[rVV10] lithium metal (Li) (space group No. 229): density of states within about 0.2 eV of the Fermi level = 0.479 states/eV per atom, mean Fermi velocity = 8.339 10⁵ m/s
[GGA-PBE] lanthanum bismuth aluminum oxide (LaBiAl₂O₆) (space group No. 155): computed smallest direct gap = 2.801 eV
[LAK] AlSbP₂Br₂ (space group No. 10), at p = 3 GPa: computed band gap = 0.00 eV
[GGA-PBE] Ga3P2As (space group P3m1), on the lattice of In3P2As: mean distance to the nearest neighbour = 2.583 Å, mean distance from the Ga site to its 4 nearest neighbours = 2.613 Å
[HSE06@PBE] Al₃PAs₂ (space group No. 119), uniaxial ε_[100] = +2.25%, ε⊥ = 0: computed smallest direct gap = 2.387 eV
[GGA-PBEsol] intermetallic Ba₃Ag₂ (space group No. 148): volume = 38.9 Å³ per atom
[GGA-PBE] LN (LiNbO₃) (space group No. 99): computed smallest direct gap = 2.657 eV [measured: LiNbO3 (R3c): smallest direct gap 3.9 eV (single crystal, 298 K, direct transition)]
[LDA (VWN)] PbRuO3 (space group Pm-3m), at 10 GPa: net magnetic moment = 0.18 μB per atom
[GGA-PBEsol] TiZrCN (space group No. 123), [100] axis strained uniaxially by +3%: computed band gap = 0.00 eV
[GGA-PBE] intermetallic AuBe (space group No. 166): formation energy = 0.15 eV per atom
[GGA-PBE] aluminum antimonide (AlSb) (space group No. 216), [110] axis strained uniaxially by +0.8%: energy relative to the unstrained cell = 0.389 meV/atom, uniaxial stress, positive in tension = 0.602 GPa
[PBE0@PBE] PbSn5O6 (space group P4mm), +1.5% biaxial strain in the (001) plane: computed smallest direct gap = 2.793 eV
[r²SCAN] SiGe₅N₈ (space group No. 6), +1.5% (001) biaxial strain: volume = 12.2 Å³ per atom
[r²SCAN] SnSiC₂ (space group No. 115) (remark: doubtful: it includes the strain energy of another functional's geometry): formation energy = 0.29 eV per atom
[MACE-MPA-0 (machine-learned potential)] Zr₆SiGeO₁₆ (space group No. 5): formation energy = -3.22 eV per atom
[GGA-PBEsol] lead hafnium niobium oxide (Pb₂HfNbO₆) (space group No. 123), +0.75% (001) biaxial strain: volume = 13.7 Å³ per atom
[RPBE] iron(II) selenide (FeSe) (space group No. 225) (remark: not the ground state; doubtful: it includes the strain energy of another functional's geometry): energy relative to the P63/mmc structure = 136.0 meV/atom
[GGA-PBEsol] Mg4Bi2Se (space group P4/mmm): formation energy = -0.23 eV per atom
[GGA-PBE] cadmium zinc sulfide (Cd₅ZnS₆) (space group No. 156), +0.5% (0001) biaxial strain: computed band gap = 1.07 eV
[HSE] MgGeTi₂O₆ (space group No. 146): computed smallest direct gap = 3.034 eV
[HSE] W3S4Se2, sheet: computed smallest direct gap = 2.209 eV
[PBE+D3(BJ)] BiSbS2 (space group P3m1): volume = 25.7 Å³ per atom
[HSE06@PBE] PbO, sheet, +3% uniaxial strain in its plane, at right angles to a shortest lattice vector, other dimensions held: ionization potential = 5.34 eV
[PET-OMat-S (machine-learned potential)] HgTe (space group F-43m): bulk modulus = 36 GPa [measured: bulk modulus 47.59 GPa]